LAK on r²SCAN geometries run on reduced-density amorphous InGaZnO4 (ρ = 5.24 g cm⁻³), O atom (bonded to 1 In and 2 Zn; to 1 In, 2 Ga and 1 Zn without the defect; 2.81 Å from the defect) at an O vacancy (charge 0; the missing O was bonded to 2 In and 2 Zn; nearest metals In at 2.1 Å, In at 2.1 Å, Zn at 2.5 Å, Zn at 2.6 Å and Ga at 3.7 Å) (remark: such values missed their lab check; a learned potential made the glass; includes a lasting rearrangement of the glass) finished: ¹⁷O quadrupolar coupling constant C_Q = 4.01 MHz
PBE0-D3(BJ) run on gas-phase reaction AlMe2Br → AlMe2 + Br finished: Al-Br internuclear distance to the outgoing ligand in the undissociated reactant = 2.271 Å, total bond order to the leaving ligand (Wiberg-Mayer analysis) = 1.00, relaxed force constant of the bond that breaks = 194 N/m, total Bader charge of the departing ligand in the reactant complex = -0.82 e, electronic dissociation energy to unrelaxed fragments = 455 kJ/mol
r²SCAN+rVV10 run on GaEt3 adsorbed on α-quartz SiO2(0001) with 9.7 geminal silanols per nm², coverage 0.70 per nm², intact finished: min. d(Ga–O), adsorbate Ga to surface O = 2.37 Å, largest change in d(Ga–C) from the free to the adsorbed molecule = 0.013 Å
RPBE-D3//r²SCAN+rVV10 run on NH3 on fluorinated rutile GeO2(110) (5.6 terminal F and 5.6 bridging F per nm²), coverage 0.93 per nm², intact (remark: not checked against measurements; depends on the slab's thickness) finished: E_ads (negative for stable adsorption) = -0.33 eV
rev-vdW-DF2 run on CH2CHCH2-covered Si-terminated IrSi(011) (cell axes b < a < c), 1.57 nm² cell finished: work function of the adsorbate-covered surface at 7.0 per nm² = 4.36 eV, mean net charge per adsorbate from Bader analysis, coverage 7.0 per nm² = -0.51 e, work function of the adsorbate-covered surface at 7.6 per nm² = 4.34 eV, mean net charge per adsorbate from Bader analysis, coverage 7.6 per nm² = -0.50 e
r²SCAN+rVV10 run on shorted BaTiO3-based FeCAP (P4mm phase, (001) orientation) with Pt(001) electrodes, 13 cation planes thick, ending in BaO, fcc Pt strained to fit the film, abrupt single-domain model (remark: not checked against measurements) finished: E_z in the film (+z along the out-of-plane polarization) = 1.8 MV/cm
optB86b-vdW run on monolayer PtS2 on a polar monolayer of α-In2Se3, 2×2 on √3×√3 cells, rotated by 30°, the polar layer strained to fit, the polar layer's dipole towards PtS2, which lies on its fourfold side (remark: not checked against measurements) finished: valence-band maximum (VBM) vs. vacuum above the slab = -5.468 eV, conduction band edge E_c relative to the vacuum level on the upper side = -4.747 eV
r²SCAN-D4//ωB97X-D3(BJ) run on gas-phase dissociative electron attachment e⁻ + Htfac → tfac⁻ + H, parent molecule: trifluoroacetylacetone (enol), tfac: the neutral radical of the trifluoroacetylacetonato ligand (remark: not checked against measurements) finished: thermodynamic energy threshold E_thr at 0 K = 0.54 eV
LAK on r²SCAN geometries run on amorphous Ga2O3, O atom (bonded to 3 Ga at 1.82 to 1.93 Å), defect-free, quenched sample 2 (remark: such values missed their lab check; a learned potential made the glass) finished: ¹⁷O quadrupolar coupling constant C_Q = 6.09 MHz
RPBE ΔSCF on r²SCAN+rVV10 geometries run on bare Ru(0001) slab, F atom (bonded to Ta; F-Ta 1.88 Å) of intact adsorbed TaF5, coverage 0.99 per nm² (remark: its lab check passed, but had no case like this; a charge-transfer final state, so the main line may lie higher) finished: binding energy E_b of the fluorine 1s level with respect to the Fermi energy after calibration to one experimental line = 684.04 eV
transition-state theory on CCSD(T)//PBE0-D3(BJ) run on gas-phase reaction CoI2 + SiH4 → CoHI + SiH3I (remark: not checked against measurements; the saddle lies below the separated products; spin-orbit coupling is treated only roughly; oxidative addition wasn't searched) finished: log10(k′/s⁻¹), with k′ the pseudo-first-order rate constant at 100 Pa co-reactant and 200 °C = -4.9, log10(k′/s⁻¹), with k′ the pseudo-first-order rate constant at 100 Pa co-reactant and 300 °C = -3.3, log10(k′/s⁻¹), with k′ the pseudo-first-order rate constant at 100 Pa co-reactant and 400 °C = -2.2
r2SCAN run on SrTiO3 (space group Pm-3m, no. 221), cubic perovskite structure, in tension along [111], other stresses relaxed (remark: in r2SCAN the structure is unstable, or nearly so, even before it's strained; run without spin, though a magnetic state lies lower at the highest stress) finished: deformation energy ΔE at 45% strain in tension = 1273.2 meV/atom, deformation energy ΔE at 47.5% strain in tension = 1375.0 meV/atom, deformation energy ΔE at 50% strain in tension = 1476.0 meV/atom, deformation energy ΔE at 52.5% strain in tension = 1576.0 meV/atom, deformation energy ΔE at 55% strain in tension = 1674.3 meV/atom